Simulation summary

cubic scandium oxide, V_{O}–V_{O} complex, lowest-energy configuration for each charge state by DD-r²SCAN (remark: not checked against measurements) -> defect relaxation volume for q = 0 0.0 Å^3, biaxial strain coefficient of the defect formation energy ((001) plane, tensile positive), lowest value over all orientations, charge state 0 -8 meV/%, maximum dE_f/dε over defect orientations for biaxial tensile strain in the (001) plane, charge state 0 13 meV/%, strain sensitivity of the defect formation energy under [110] uniaxial tensile stress, signed minimum over orientations (q = 0) -19 meV/%, highest slope of formation energy vs. tensile strain among defect orientations, uniaxial stress along [110], charge 0 13 meV/%
bare W(110) surface, ordered monolayer of the alkyne C6H10 (R-C≡CH → RCC* + ½ H2, R = butyl), areal density 4.72 nm⁻², 1-molecule supercell by BEEF-vdW on rev-vdW-DF2 geometries (remark: this kind of calculation missed its lab check; such changes were mostly too negative) -> work function change upon coating -1.05 eV
a-In–Ga–Zn–O with cation ratio In:Ga:Zn = 2:3:1, O atom (neighbours Ga at 1.85 Å (which has 4 O), Zn at 2.05 Å (5 O), In at 2.24 Å (6 O); 3.04 Å from the defect) at an O vacancy (charge +1; the missing O was bonded to 1 In and 2 Ga; nearest metals Ga at 1.7 Å, In at 2.1 Å, Ga at 2.3 Å, Ga at 3.2 Å and Ga at 3.7 Å) by LAK on r²SCAN geometries (remark: not checked against measurements; a learned potential made the glass; this form is never the stable one in HSE06) -> isotropic hyperfine interaction constant of the ¹⁷O nucleus -56.5 MHz, ¹⁷O hyperfine coupling Axx (smallest-magnitude principal value) -47.2 MHz, ¹⁷O hyperfine principal value (intermediate in magnitude) -47.7 MHz, largest-magnitude principal component of the oxygen-17 hyperfine interaction -74.7 MHz
near-interface Si dangling-bond defect backed by one N and two C at nitrided SiO2 on 4H-SiC(11-20), 0.6 Å into the 4H-SiC from interface 2, total charge +1, reaction: Si-H + H on an anion → bare Si + H2 by HSE06 + transition-state theory with a kT/h prefactor (remark: one path at one site in one model; this method missed its lab check) -> zero-point-corrected log10 of the reverse reaction rate in s⁻¹ at 125 °C 8.7, zero-point-corrected log10 of the reverse reaction rate in s⁻¹ at 400 °C 10.6
P42/nmc HfO2 containing 6.25 cation% Y, compensating O vacancies on 1.56% and further uncompensated O vacancies on 3.12% of the O sites, σ = 0, single SQS configuration, Hf30Y2O61 by r²SCAN+rVV10 -> theoretical density 10.234 g/cm³
the gas-phase dissociative ionization e⁻ + MoO2Cl(NEtMe) → MoO2Cl + NEtMe⁺ (rearranged) + 2 e⁻ by r²SCAN-D4//ωB97X-D3(BJ) (remark: not checked against measurements) -> thermodynamic threshold (T = 0 K) 8.98 eV
h-BN-like GaN with 8.33% Gd substitution on the cation sublattice, layers constrained to be planar, in-plane lattice fixed to that of wurtzite (0001) at -2% biaxial strain, one Ga44Gd4N48 special quasirandom structure by r²SCAN+rVV10 -> mean Bader charge on Ga atoms 1.65 e, mean Bader charge on Gd atoms 1.95 e, mean Bader charge on N atoms -1.67 e
Os2Al3 in I4/mmm, crystal structure from r2SCAN by r²SCAN+SOC + Boltzmann transport with a constant relaxation time (remark: the same calculation in r2SCAN missed its lab check on Hall coefficients for a constant mean free path; so anisotropic that a polycrystal's value can lie far from the mean) -> ordinary Hall coefficient for B ∥ a and ωcτ ≪ 1 at 295 K (RH < 0 for electrons) 2.29 ×10⁻¹⁰ m³/C, ordinary Hall coefficient R0 in the low-field limit (T = 295 K, H ∥ c, negative for electrons) 3.68 ×10⁻¹⁰ m³/C, 295 K ordinary Hall coeff. (low field, avg. over directions, − for electrons, + for holes) 2.75 ×10⁻¹⁰ m³/C
SiH2Cl on the Si-terminated (10-12) surface of NbSi2 by rev-vdW-DF2 (remark: this method missed its lab check) -> E_form (ref. SiH4(g), HCl(g), H2(g)) -1.79 eV
SiO2 (amorphous, low density), reaction Si-O + HF → Si-F + H-O of one molecule with one Si-O bond, in the final state, for one site chosen for a low-lying TS (bond length 1.62 Å, attacked Si neighbors: 4 O, leaving O neighbors: 2 Si, Si–O–Si angle: 129°) by r²SCAN+rVV10 (remark: the glass is a bond-switching model; the attacked bond doesn't fully break) -> Si–O distance for the scissile bond (attacked to departing atom) 1.91 Å, Si(attacked)–F(molecule) distance 1.64 Å, r(F_mol···H_transferred) 1.98 Å, distance between the leaving O and the transferred H 0.98 Å
GaAs (F-43m) with Se on 3.12% of the As sites (6.9×10²⁰ cm⁻³), periodic array of neutral dopants, at the undoped r2SCAN lattice, no spin-orbit coupling by r2SCAN meta-GGA (remark: not checked against measurements; the sampled k-points may miss some valleys) -> Fermi level relative to the conduction band minimum 0.756 eV
Ru(0001) clean surface, reaction MoOCl4 → MoOCl3* + Cl* (dissociative adsorption), lateral cell area of 1.01 nm² by r²SCAN+rVV10 (remark: other bonds change too) -> zero-point energy correction to the reaction energy from the separated reactants to the product 0.00 eV
interstitial hydrogen near the SiO2-on-Si0.75Ge0.25(110) interface, Si0.75Ge0.25 strained to Si, in Si0.75Ge0.25, 0.6 Å from interface 2, bonds to 2 Si in charge state +1, to 1 Si in charge state -1 by HSE06 hybrid DFT (remark: one site in one model; a metastable level; this method missed its lab check; includes rebonding) -> vertical transition level relative to the valence band maximum of Si0.75Ge0.25, q = +1 → 0 0.93 eV, reorganisation energy released in charge state 0 after vertical charge transition from +1 0.33 eV, vertical transition level relative to the valence band maximum of Si0.75Ge0.25, q = 0 → +1 -0.23 eV, reorganisation energy released in charge state +1 after vertical charge transition from 0 0.83 eV, offset ΔQ of the potential energy minima in the configuration coordinate diagram, +1/0 4.3 amu^½ Å
ScRh6P4 in P-6, crystal structure from r2SCAN by r2SCAN meta-GGA -> ⟨vF⟩ 2.65 ×10⁵ m/s
cyclo[CH2CH2CH2CH2CHCH] adsorbed on the Si-terminated (112) surface of tetragonal WSi2 by RPBE//rev-vdW-DF2 (remark: the same calculation in rev-vdW-DF2 missed its lab check) -> Ead (negative = bound) -0.34 eV, formation energy ΔEf with respect to gaseous CH4 and H2 5.68 eV
reaction Cu(CF3C(O)CC(CF3)O)(vtms)* → Cu(vtms)* + CF3C(O)CC(CF3)O* on Cu(111), vtms: vinyltrimethylsilane, SiC5H12 by harmonic transition-state theory on rev-vdW-DF2 (remark: this method missed its lab check on barriers; a lower minimum than the products' lies just after the saddle; no saddle was found on the path) -> common logarithm of the rate constant of the back reaction in s⁻¹ per site, at 300 °C and unit coverages 13.1
clean Co(0001) surface, reaction Hf(NMe2)4 → Hf(NMe2)3* + NMe2* (Hf(NMe2)4 = tetrakis(dimethylamido)hafnium) at a full inhibitor layer of aniline (bound by aniline → C6H6N* + ½ H2; 2.0 per nm²), slab cell with a surface area of 1.47 nm² by r²SCAN+rVV10 (remark: the inhibitors move aside, over an unknown barrier) -> transition-state Bader charge of the reacting Co atom 0.12 e, transition-state Bader charge of the reacting Hf atom 2.44 e, transition-state Bader charge of the reacting N atom -1.17 e
the aqueous equilibrium [RuO4] + H2O ⇌ [RuO4(OH)]⁻ + H⁺ by LC-ωPBE-D3(BJ)/SMD//B3LYP-D4 with no outer waters and a literature proton hydration energy (remark: the same calculation in ωB97M-V/SMD missed its lab check; the method's mean absolute error on like measurements is 4.1 log units) -> pKa value at 25 °C 25.8
α-GeSe in Pnma, interstitial H by r²SCAN+rVV10 -> Q_Bader(H), q = +1 -0.26 e, Q_Bader(H), q = -1 -0.39 e
amorphous InGaZnO4 of low density (5.53 g/cm³), In atom (bonded to 6 O; 3.59 Å from the defect) at an O vacancy holding one H (charge -1; as H on metal; the missing O was bonded to 3 In and 1 Ga; nearest metals Zn at 1.4 Å, In at 1.8 Å, In at 2.3 Å, Ga at 3.0 Å and Ga at 3.5 Å) by r2SCAN meta-GGA (remark: not checked against measurements; a learned potential made the glass; metals trap two of the electrons, and in HSE06 such forms are almost never as stable as charge +1; includes a lasting rearrangement of the glass; without the cell's charged background, about 0.2 eV higher per unit of positive charge; with the core hole its sign may differ) -> In 1s BE shift (initial state only) vs. mean In BE of the defect-free film -0.27 eV, initial-state ΔBE(In 1s) vs. the same atom without the defect -0.03 eV
tetragonal P42/nmc ZrO2 with Y substituting 6.25% of the cation sites and charge-compensating vacancies on 1.56% of the O sites, epitaxially strained to the (001) plane of the polar phase at -1% biaxial strain, in its own lowest-energy orientation, single Zr30Y2O63 SQS by HSE06 on r²SCAN+rVV10 geometries (remark: not checked against measurements) -> ΔE_HOMO relative to the polar Pca2_1 film, aligned at the anions -0.12 eV, E_CBM − E_CBM(polar Pca21 film), aligned at the anions 0.68 eV
wurtzite CdS in P63mc, Mo on Cd's site by DD-RSH-CAM -> minimum Mo–S interatomic distance in charge state +2 2.30 Å, off-centre displacement of the Mo atom at charge +2 0.02 Å, minimum Mo–S interatomic distance in charge state +1 2.38 Å, off-centre displacement of the Mo atom at charge +1 0.14 Å, minimum Mo–S interatomic distance in charge state 0 2.44 Å, off-centre displacement of the Mo atom at charge 0 0.03 Å
oxygen vacancy defect in a monoclinic-phase ZrO2(010) capacitor with top and bottom TiN(001) electrodes and 5.5 more oxygen atoms per nm², N = 9.2×10¹³ cm⁻², m-ZrO2 site coordinated to 3 Zr, 6.7 Å from the electrode's outermost plane at interface 1 by HSE06 hybrid DFT (remark: one site in one model; a lone defect's would differ; far spins add noise; not checked against measurements) -> E_f at the electrode's EF (O2 molecule reference) 5.47 eV, scavenging energy of this site's O into the electrode onto an inner N site, the displaced N moving towards or into the interface (negative if favorable) 4.55 eV, E_scav(O), this site → pre-existing V_N in the electrode (negative = exothermic) 1.02 eV, E(O moved to nearer interface) − E(O at this site) 3.54 eV
MgCp2 adsorbed on fluorinated wurtzite ZnO(10-10), with 11.9 F per nm², molecular adsorption, coverage 0.75 nm⁻² by RPBE-D3//r²SCAN+rVV10 (remark: not checked against measurements; partly dissociated, with a bond stretched by over 18%; the gap nearly closes, so it's sensitive to the cell and method; the surface is metastable, as it has a lower form; a bond of the surface opens) -> energy of adsorption, negative when adsorption is favorable -1.55 eV
Al(N(CH3)2)(C2H5)2* → Al(C2H5)2* + N(CH3)2* on the Al-terminated Al3Ta(110) surface by harmonic transition-state theory on r²SCAN+rVV10//rev-vdW-DF2 (remark: the same calculation in rev-vdW-DF2 missed its lab check on barriers) -> lg(k_fwd/s⁻¹) at 200 °C 4.2, lg(k_fwd/s⁻¹) at 300 °C 5.8, lg(k_fwd/s⁻¹) at 400 °C 6.9, common logarithm of the rate constant of the back reaction in s⁻¹ per site, at 300 °C and unit coverages 8.3, base-10 logarithm of the reactive sticking coefficient at 300 °C 0.0
Sn–Tl pair (neutral atoms, isolated), lowest state found, E_int/Vnn, with Vnn the nuclear repulsion energy by scalar-relativistic r²SCAN (remark: not checked against measurements; lacks spin-orbit coupling, which matters here) -> interatomic screening function at 1.2 Å separation 0.00299, interatomic screening function at 1.3 Å separation 0.00209, interatomic screening function at 1.4 Å separation 0.00146, interatomic screening function at 1.5 Å separation 0.00101, interatomic screening function at 1.6 Å separation 0.000699, interatomic screening function at 1.8 Å separation 0.000316
diamond cubic Si in Fd-3m, As on Si's site next to As on Si's site, in its lowest form at each charge by DD-r²SCAN -> defect relaxation volume for q = 0 5.6 Å^3, slope of the defect formation energy versus biaxial strain in the (001) plane (tensile positive) for charge state 0 -44 meV/%, strain sensitivity of the defect formation energy under [110] uniaxial tensile stress, signed minimum over orientations (q = 0) -54 meV/%, highest slope of formation energy vs. tensile strain among defect orientations, uniaxial stress along [110], charge 0 12 meV/%
Hf-O hydrolysis step in acidic wet etching of HfO2 (modeled by the Hf(OH)3-OHf(OH)3 cluster) with aqueous H3O⁺, 3 extra explicit H2O, [etchant] = 1 M, hydrolysis pathway by ωB97M-V/SMD//B3LYP-D4 (remark: this method missed its lab check; the metal has fewer neighbors than in many solids, so may react far more easily than its film; the metal may hold too few waters; ωB97M-V's barriers on metals are below measured ones; forms with a further bridge, which can be much lower, were left out) -> Δ‡G at 25 °C (greatest increase from the reactants or any preceding local minimum) 69.6 kJ mol⁻¹, log10 of the Eyring rate constant per bond (s⁻¹) at 25 °C and 1 M etchant 0.6
4H-silicon carbide, O_{i}–B_{C} complex, 4H, q = -1, Cs symmetry by PBEsol at r²SCAN's lattice -> bond length r(O–B) in the defect centre 1.429 Å
P42/mnm SnO2 with [Ce_Sn] = 1.7×10²¹ cm⁻³ (6.25% of Sn sites), periodic neutral impurities, r2SCAN lattice of the undoped host, spin-orbit coupling neglected by TASK on r²SCAN geometries (remark: not checked against measurements) -> VBM shift upon doping, with host-core alignment -0.021 eV, Bloch character retained by the valence band edge 98 %, Ce contribution to the valence band maximum 0.0 %, shift of the conduction band minimum on doping, referenced to the host atomic cores 0.366 eV, spectral weight PKm(k) of the conduction band edge state 86 %, fraction of the conduction band edge state on cerium 0.5 %
CdMo6S8 in R-3, r2SCAN structure by r²SCAN + Boltzmann transport with a constant relaxation time (remark: this method missed its lab check on Hall coefficients for a constant mean free path) -> ordinary Hall coefficient for B ∥ a and ωcτ ≪ 1 at 295 K (RH < 0 for electrons) 0.336 ×10⁻¹⁰ m³/C, ordinary Hall coefficient R0 in the low-field limit (T = 295 K, H ∥ c, negative for electrons) -8.64 ×10⁻¹⁰ m³/C, 295 K ordinary Hall coeff. (low field, avg. over directions, − for electrons, + for holes) -2.66 ×10⁻¹⁰ m³/C
Gd/Ta co-substituted Pca2₁ HfO2 (Gd on 6.25% of cation sites, Ta on 6.25% of cation sites), σ = 0, single SQS configuration, Hf28Gd2Ta2O64 by r2SCAN meta-GGA -> mean static k value at fixed strain 22.7, static dielectric tensor component ε11 at fixed strain, with 1 along the long axis a 19.9, static dielectric tensor component ε22 at constant strain 25.0, εcc(0) at fixed strain, c being the polar axis 23.0